First-principles data

Task: estimate the HSE06 on r2SCAN geometries result for an O atom (bonded to 1 In, 1 Ga and 1 Zn; 3.96 Å from the defect) at interstitial H (charge +1; as a hydroxyl; nearest metals Zn at 2.5 Å, In at 2.6 Å, Zn at 2.6 Å, In at 2.8 Å and In at 3.0 Å) in low-density a-InGaZnO₄ (ρ = 4.75 g/cm³) (remark: such values missed their lab check; a learned potential made the glass).
Answer: quadrupole coupling C_Q of ¹⁷O 4.12 MHz